DFT results

| Formula | Space group | Theory | Remark | Formation energy [eV/atom] |
|---|---|---|---|---|
| LaZnN | P4₂/mmc | r²SCAN | - | -0.64 |
| LaAuPdGe₂ | I4̄m2 | r2SCAN-L | doubtful: it includes the strain energy of another functional's geometry | -0.70 |
| tribarium diarsenide | P3̄m1 | PET-OMat-S (machine-learned potential) | - | -1.04 |
| Te2O2I7Br | P1 | rVV10 | - | -0.56 |
| Mg2ZnCo2O5 | Imm2 | r2SCAN+rVV10 | - | -1.90 |
| Ta₄CP | C2/m | HSE | - | -0.53 |
| Cr3Si-type Ta₃Pt | - | r²SCAN | - | -0.45 |
| Pt₃SeS₅ | R3 | DFT-LDA | doubtful: it includes the strain energy of another functional's geometry | -0.50 |